First-principles data

gaseous SrBr2, name: strontium dibromide | ωB97X-D3(BJ) | Hirshfeld partial charge on strontium 0.91 e | partial charge per Br atom (Hirshfeld) -0.45 e
gaseous Sr(OH)⁺, singlet, cation of: hydroxostrontium | ωB97X-D3(BJ) | Hirshfeld partial charge on strontium 1.36 e | q_Hirshfeld(OH) -0.36 e
gaseous Sr(allyl), name: (allyl)strontium | ωB97X-D3(BJ) | Hirshfeld partial charge on strontium 0.41 e | Hirshfeld charge of the allyl group -0.41 e | Hirshfeld spin population on the Sr atom 0.94 | Hirshfeld spin population on the allyl ligand 0.06
gaseous SrMe2⁺, doublet, cation of: dimethylstrontium | ωB97X-D3(BJ) | Hirshfeld partial charge on strontium 1.15 e | lowest Hirshfeld charge on a single methyl ligand -0.34 e | maximum Hirshfeld charge on a single methyl ligand 0.19 e | Hirshfeld spin population on the Sr atom 0.10 | lowest Hirshfeld ligand spin population ρs(CH3) 0.02 | maximum Hirshfeld α − β electron population of any one Me ligand 0.88
gaseous SrF2, name: strontium difluoride | ωB97X-D3(BJ) | Hirshfeld partial charge on strontium 1.03 e | partial charge per F atom (Hirshfeld) -0.52 e